First-principles data

With r2SCAN, we obtain for C1 (CaF2-type) NiSi2 with S substituted on Si sites at the Σ11 (113)[1-10] symmetric tilt grain boundary (substituting for Si 3.1 Å from the boundary plane, one solute atom per 0.72 nm²) (remark: not checked against measurements) a segregation energy from a substitutional site in bulk NiSi2 (negative if bound) of -0.50 eV.